| crystal | symmetry | theory | crystal density [g/cm^3] | electronic density of states at the Fermi level N(E_F) [per eV per atom] |
|---|---|---|---|---|
| YbSnAs | P4/nmm | DFT-PBEsol | 8.14 | 0.65 |